Calculated properties

At the r2SCAN level, the (1 0 0) facet of ZrTiO₄ (zirconium titanate) (#51) (5.8 Å slab) shows a mean distance to the nearest neighbour of 1.918 Å, a distance between the film's outermost nuclei of 4.971 Å and a shortest distance between two atoms of 1.790 Å.

According to PBEsol, a CsCl-type BeNi(1 1 0) slab (9.1 Å slab) has a mean distance to the nearest neighbour of 2.216 Å, a distance between the film's outermost nuclei of 7.422 Å and a shortest distance between two atoms of 2.183 Å.

At the PBEsol level, a HgZnSSe(112̄0) slab (#156) (8.1 Å slab) shows a mean distance to the nearest neighbour of 2.389 Å, a distance between the film's outermost nuclei of 7.183 Å and a shortest distance between two atoms of 2.255 Å.

According to PBE, the (112̄0) facet of LuAlO₃ (LuAP) (#161) (7.9 Å slab) has a mean distance to the nearest neighbour of 1.910 Å, a distance between the film's outermost nuclei of 7.330 Å and a shortest distance between two atoms of 1.803 Å.

According to PBE, a W₅Mo₂(1 0 0) slab (#69) (6.4 Å slab) has a mean distance to the nearest neighbour of 2.552 Å, a distance between the film's outermost nuclei of 4.572 Å and a shortest distance between two atoms of 2.512 Å.

According to PBEsol, a tellurium-I(0001) slab (10.0 Å slab) has a mean distance to the nearest neighbour of 2.801 Å, a distance between the film's outermost nuclei of 7.260 Å and a shortest distance between two atoms of 2.726 Å.

According to PBE, an AlB2-type vanadium diboride(112̄0) slab (#191) (4.5 Å slab) has a mean distance to the nearest neighbour of 1.898 Å, a distance between the film's outermost nuclei of 3.018 Å and a shortest distance between two atoms of 1.709 Å.

According to LDA, an ilmenite-type magnesium metasilicate(112̄0) slab (4.7 Å slab) has a mean distance to the nearest neighbour of 1.747 Å, a distance between the film's outermost nuclei of 4.153 Å and a shortest distance between two atoms of 1.654 Å.